DFT results

Within r2SCAN meta-GGA, MoCuCsS4 [I-4, tetragonal] is found to have an electronic permittivity by r2SCAN of 5.35. Ca2H3I [P-3m1] was studied in r2SCAN meta-GGA, where its electronic permittivity by r2SCAN equals 4.79. Hg2RbPBr2 [P-4m2, tetragonal] was studied in r2SCAN meta-GGA, where its electronic permittivity by r2SCAN equals 5.63. Within r2SCAN meta-GGA, thallium bismuth sulfide (TlBiS2) [R3m, rhombohedral] is found to have an electronic permittivity by r2SCAN of 11.54. lead iodide (PbI2) [Fm-3m, cubic] was studied in r2SCAN meta-GGA, where its electronic permittivity by r2SCAN equals 6.63. As measured, PbI2 (P-3m1) has an electronic permittivity of 5.9 (along c, infrared reflectivity). ZrHfSe4S2 [Pm, monoclinic] was studied in r2SCAN meta-GGA, where its electronic permittivity by r2SCAN equals 9.20. Bi3O2SCl3 [P4mm, tetragonal] was studied in r2SCAN meta-GGA, where its electronic permittivity by r2SCAN equals 8.11. strontium orthoborate (Sr3(BO3)2) [R-3c, rhombohedral] was studied in r2SCAN meta-GGA, where its electronic permittivity by r2SCAN equals 2.94. ZnCs2GeS4 [C2, monoclinic] was studied in r2SCAN meta-GGA, where its electronic permittivity by r2SCAN equals 3.69. Sc2AgKO4 [P-3m1, trigonal] was studied in r2SCAN meta-GGA, where its electronic permittivity by r2SCAN equals 4.44. SnZr3O8 [P2, monoclinic] was studied in r2SCAN meta-GGA, where its electronic permittivity by r2SCAN equals 4.56. Within r2SCAN meta-GGA, chalcopyrite silver aluminum selenide is found to have an electronic permittivity by r2SCAN of 6.11.